Computed values

compound & space group & system & method & remark & result \\
\hline
ordered RuGe0.25Si0.75 & Pm & - & RPBE & - & electronic DOS in a window of about ±0.2 eV centered on the Fermi energy 0.742 states/eV per atom \\
ordered W0.5Mo0.5N & P3m1 & at p = 4 GPa & PBE & - & electronic DOS in a window of about ±0.2 eV centered on the Fermi energy 0.332 states/eV per atom \\
GeSi3C3Sn & P3m1 & at p = 4.5 GPa & r²SCAN+rVV10 & - & electronic DOS in a window of about ±0.2 eV centered on the Fermi energy 0.197 states/eV per atom \\
La3Ni2B2N3 & I4/mmm & -2.4% biaxial strain in the (001) plane & LDA & - & electronic DOS in a window of about ±0.2 eV centered on the Fermi energy 0.457 states/eV per atom; strain energy E_s 14.51 meV/atom; ⟨σ_∥⟩ (tension positive) -7.114 GPa \\
Lu2CuS4 & I4/mmm & - & PBEsol & doubtful & electronic DOS in a window of about ±0.2 eV centered on the Fermi energy 0.177 states/eV per atom \\
ordered PtS0.5Te0.5 & - & atomically thin sheet, uniaxially strained by -1% along a shortest lattice vector & LDA & - & electronic DOS in a window of about ±0.2 eV centered on the Fermi energy 0.549 states/eV per atom; strain energy E_s 0.450 meV/atom; σ_2D (uniaxial, tensile positive) -0.476 N/m \\
Nd2NiO4 & I4/mmm & - & r²SCAN+rVV10 & not the ground state; doubtful & electronic DOS in a window of about ±0.2 eV centered on the Fermi energy 0.273 states/eV per atom; near-E_F spin polarization 99.99 % \\
VCoNiSi6 & I4mm & biaxial ε_∥ = +3%, (001) plane & PBE & - & electronic DOS in a window of about ±0.2 eV centered on the Fermi energy 0.387 states/eV per atom; strain energy E_s 14.46 meV/atom; ⟨σ_∥⟩ (tension positive) 5.256 GPa \\